Simulation summary

Within LAK on r2SCAN geometries, a Ga atom (bonded to 4 O; 3.70 Å from the defect) at interstitial H (charge +1; as a hydroxyl; nearest metals In at 2.4 Å, In at 2.6 Å, Ga at 2.9 Å, In at 3.0 Å and Ga at 3.1 Å) in non-crystalline InGaZnO4 (remark: such values missed their lab check; a learned potential made the glass) is found to have a ⁷¹Ga quadrupole coupling constant (C_Q) of -11.8 MHz.